Computed values

According to HSE, the point defect Cl_Te in FeTe2Y6 in P-62m (1 in 6) has a DOS within ~0.4 eV of E_F of 0.684 states/eV per atom, a spin polarization around the Fermi energy of 12.82 %, a total magnetization of the cell of 6.192 μB and a maximum local spin moment of 3.016 μB.